DFT results

Nb4GaC2 (Cmcm) by DFT (r2SCAN) -> net magnetization 0.00 μ_B/atom